{"compound": "Cu5Au", "space_group": "Cmmm", "method": "DFT (r2SCAN)", "remark": "metallic, and in good metals electrons carry most of the heat", "K/G": 3.20, "longitudinal elastic wave velocity (v_l) [km/s]": 4.48, "v_t [km/s]": 2.10, "v_m [km/s]": 2.37, "Debye temperature T_D [K]": 304, "lower limit of lattice thermal conductivity [W/m·K]": 0.90}
{"compound": "Ni₉Mn₂W", "space_group": "P4/mmm, No. 123", "method": "DFT (r2SCAN)", "remark": "metallic, and in good metals electrons carry most of the heat", "K/G": 1.96, "longitudinal elastic wave velocity (v_l) [km/s]": 5.91, "v_t [km/s]": 3.25, "v_m [km/s]": 3.63, "Debye temperature T_D [K]": 480, "lower limit of lattice thermal conductivity [W/m·K]": 1.4}
{"compound": "Ga₃Ni₂Co", "space_group": "P4/mmm, No. 123", "method": "DFT (r2SCAN)", "remark": "metallic, and in good metals electrons carry most of the heat", "K/G": 2.69, "longitudinal elastic wave velocity (v_l) [km/s]": 5.42, "v_t [km/s]": 2.70, "v_m [km/s]": 3.03, "Debye temperature T_D [K]": 395, "lower limit of lattice thermal conductivity [W/m·K]": 1.2}
{"compound": "Sc₅AgS₈", "space_group": "F4̄3m, No. 216", "method": "DFT (r2SCAN)", "K/G": 3.26, "longitudinal elastic wave velocity (v_l) [km/s]": 5.82, "v_t [km/s]": 2.71, "v_m [km/s]": 3.06, "Debye temperature T_D [K]": 324, "lower limit of lattice thermal conductivity [W/m·K]": 0.80}